Computed values

Within r2SCAN+U, Ag<sub>2</sub>MgMnO<sub>4</sub> (P2/m, #10) (at 300 K) is found to have a lattice heat conductivity of 25 W/(m·K), a phonon thermal conductivity of the isotopically pure crystal of 26 W/(m·K), a lattice contribution to the thermal conductivity with 100 nm grains of 15 W/(m·K), a lattice component of thermal diffusivity of 9.4 mm²/s, a volumetric heat capacity at constant volume of 2.69 MJ/(m³ K) and a heat-capacity-weighted anharmonic phonon linewidth as a percentage of frequency of 0.77.

Free holes in O<sub>4</sub>Sn<sub>3</sub> (P4<sub>2</sub>/mbc, #135) was studied in HSE06+SOC, where its thermopower at 300 K for a doping level of 1e+18 cm⁻³ equals 628 μV/K, its thermopower at 300 K for a doping level of 1e+19 cm⁻³ equals 430 μV/K, its thermopower at 300 K for a doping level of 1e+20 cm⁻³ equals 240 μV/K and its thermopower at 300 K for a doping level of 1e+21 cm⁻³ equals 84 μV/K.